According to SevenNet-0 (machine-learned potential), an atomically thin sheet of GeSe (+6% equibiaxial in-plane strain) has an elastic strain energy of 31.80 meV per atom and a mean normal membrane stress (tension positive) of 1.715 N/m.
According to GFN1-xTB (tight binding), GeSi13 [Cm] has a mh* (harmonic average over directions) of 0.281 m₀.
At the PBEsol level, NiCo2B [Pnma] (+0.75% biaxial strain in the (001) plane) shows a total magnetic moment per atom of 0.61 μ_B/atom.
According to PBEsol, TaNb3Si3Ge [Pm] (+2.4% [001] uniaxial strain, lateral dimensions fixed) has a density of electronic states g(E) within roughly 0.2 eV on either side of the Fermi level of 0.499 states/eV per atom, an elastic strain energy of 8.045 meV per atom and a σ (uniaxial, tension positive) of 6.380 GPa.
At the MACE-MPA-0 (machine-learned potential) level, CGeSi14 [P-42m] shows a VRH shear modulus G of 43.22 GPa, a VRH-averaged elastic modulus E of 108.8 GPa, a single-crystal elastic constant C11 of 110.2 GPa, a single-crystal elastic constant C12 of 57.11 GPa, a single-crystal elastic constant C13 of 57.49 GPa and a single-crystal elastic constant C33 of 111.5 GPa.
According to PBE, Cd2SSe [Pm] has a mean atomic volume of 27.8 A^3/atom.
According to PBEsol, CoNiSi2 [Pmm2] (-0.5% [001] uniaxial strain) has a density of electronic states g(E) within roughly 0.2 eV on either side of the Fermi level of 0.400 states/eV per atom, an average band velocity magnitude at EF of 3.720 10⁵ m/s, a near-EF spin polarization of -22.25 %, a max. atomic spin moment ms of 0.280 Bohr magnetons, an elastic strain energy of 0.317 meV per atom and a σ (uniaxial, tension positive) of -1.756 GPa.
At the rev-vdW-DF2 level, WMoTe4 [P-6m2] (-1.5% biaxial strain in the (0001) plane) shows a theoretical Eg of 0.67 eV.
According to LDA, NbWMo2S8 [Cm] (remark: doubtful: the average over energy may be far from the value at the Fermi level itself, and can even change the other way) has a density of electronic states g(E) within roughly 0.4 eV on either side of the Fermi level of 0.235 states/eV per atom.
According to r2SCAN+D3(BJ), NbPtSSe3 [P3m1] has an E_f of -0.74 eV atom⁻¹.
At the HSEsol level, Hf2ZrTiO8 [Pmm2] shows a theoretical Eg of 4.23 eV.
At the CHGNet 0.3.0 (machine-learned potential) level, GaAlN2 [P3m1] (under biaxial strain of +1.5% in the (0001) plane) shows a mean atomic volume of 11.3 A^3/atom.